First-principles data

We ran r2SCAN meta-GGA on Zr4CoAl (No. 97) and found that its DOS at the Fermi level is 0.94 per eV per atom. When LiBaVCl6 (No. 149) is calculated with r2SCAN+U+rVV10, the effective mass of electrons in the (001) plane is 11 mₑ and the effective mass of electrons along the crystallographic c axis is 5.0 mₑ. When HfAl2Ge (I4/mmm) is calculated with r2SCAN meta-GGA, the avg. Im ε_inter for λ from 800 to 2500 nm is 24. We ran r2SCAN meta-GGA on MgZrPt (Pnma) and found that its perceptual lightness L* is 72, its a* value is 2, its CIELAB b* is -1 and its C* value in CIELAB color space is 3.